Calculated properties

| crystal | symmetry | system | functional | calculated surface band gap [eV] |
|---|---|---|---|---|
| InGaN2 | I-42d | (101) surface, ending in half a plane of N over In | r2SCAN meta-GGA | 0.65 |